Within r2SCAN, Y₂Co₂Zn₃ (space group C2/m, No. 12) is found to have a maximum local spin magnetic moment μ_spin within a sphere of 1.40 μ_B.